DFT results

1. Fe6CoNi (No. 187): LDA (VWN) computed band gap 0.00 eV
2. Zr2PtS6 (No. 162), +2% biaxial strain in the (0001) plane: rev-vdW-DF2 computed band gap 1.05 eV
3. In3B2As5 (Imm2), +3% biaxial strain in the (100) plane, other dimensions held: r²SCAN computed band gap 0.00 eV
4. C4H4N6Te5 (P21/c): HSE06+D3 computed band gap 1.27 eV
5. V2Ta4C3N3 (No. 156): HSE06 computed band gap 0.00 eV
6. LaNa2BiS4 (No. 2), -3% uniaxial strain along [001]: mTASK computed band gap 3.58 eV
7. CoNi3 (No. 187), +1% biaxial strain in the (0001) plane: HSE06 computed band gap 0.00 eV
8. CuInTe2 (No. 160): HSE06 computed band gap 0.00 eV [expt.: CuInTe2 (chalcopyrite, I-42d): band gap 0.95 eV (298 K)]
9. YLuAl2O6 (P4/mmm): rSCAN computed band gap 3.50 eV
10. Al3Cu4 (No. 139), +0.5% uniaxial strain along [001]: optPBE-vdW computed band gap 0.00 eV [expt.: unstrained Al3Cu4 (monoclinic): band gap 0 eV (metallic, no gap)]
11. HfTi2PdNi3Sb4 (Pm): MS-B86bl computed band gap 0.00 eV
12. ordered In0.5Ga0.25Al0.25N (No. 38), +1% uniaxial strain along [100]: revTPSS computed band gap 0.51 eV
13. Ti7Bi (No. 139): SCAN computed band gap 0.00 eV
14. CoNi5O8 (F-43m), +2% biaxial strain in the (111) plane, other dimensions held: HSE06 (remark: doubtful) computed band gap 0.00 eV
15. ScWB2 (Amm2): v2-sregTM computed band gap 0.00 eV
16. Ga4Al2As3Sb3 (No. 156): B3LYP computed band gap 0.66 eV